Simulation summary

LAK predicts that germanium diselenide (GeSe2) (space group I-42d) ((001)-plane biaxial strain: +1.6%) has a calculated smallest direct gap of 2.328 eV. In the lab, unstrained GeSe2 (P21/c) shows a band gap of 2.5 eV (crystalline). DFT (PBEsol) gives gallium(III) selenide (Ga2Se3) (space group P6_1) (+1% biaxial (10-10) strain at constant perpendicular cell length) a calculated smallest direct gap of 0.846 eV. Experimentally, unstrained Ga2Se3 (α, sphalerite, F-43m) has a smallest direct gap of 2.1 eV. HSE06 hybrid DFT predicts that Sn3Ti2SSe9 (space group P3m1) has a calculated smallest direct gap of 0.877 eV. DFT (PBEsol) predicts that Sr2SiPtO6 (space group I4/m) (keeping the Sr2TiPtO6 lattice) (remark: doubtful: the gap is so narrow that the bands may be crossed or inverted) has a calculated smallest direct gap of 0.128 eV. GW (G0W0@r2SCAN) gives SnSb2Te4 (space group R-3m) (ε = +1.5% along [1-100], all other strain components zero) a calculated smallest direct gap of 0.443 eV. rev-vdW-DF2 predicts that InGa7Se5S3 (space group P3m1) has a calculated smallest direct gap of 0.764 eV. GW (G0W0@HSE06) gives Zr2N2O (space group I4/mmm) ((100)-plane biaxial strain: +2%) a calculated smallest direct gap of 3.311 eV. HSE06 hybrid DFT predicts that Mg2TiSiN4 (space group Pmn2_1) has a calculated smallest direct gap of 4.370 eV. GW (G0W0@r2SCAN) predicts that germanium tetrafluoride (GeF4) (space group C2/c) has a calculated smallest direct gap of 10.72 eV. HSE06+D3 predicts that C9H6FNO3S (space group P-1) has a calculated smallest direct gap of 4.167 eV. HSE06 hybrid DFT gives RbNbI5Cl (space group P1) a calculated smallest direct gap of 1.330 eV. HSE06+D3 gives BaAs2H8 (space group C2/m) (remark: doubtful: it relaxed to a cell whose proportions differ from the given one's by over 8%) a calculated smallest direct gap of 2.981 eV. HSE06 hybrid DFT gives Pb2CdSnTe4 (space group R3m) a calculated smallest direct gap of 0.958 eV. GW (G0W0@r2SCAN) predicts that sulfur (S) (space group P3_221) ((11-20)-plane biaxial strain: +4.5%) has a calculated smallest direct gap of 3.748 eV. HISS predicts that C12H4N2O2 (space group P-1) has a calculated smallest direct gap of 1.092 eV. rVV10 gives C6H12Cl2HgN4S3 (space group P-1) (remark: doubtful: the cell isn't fully relaxed) a calculated smallest direct gap of 1.869 eV.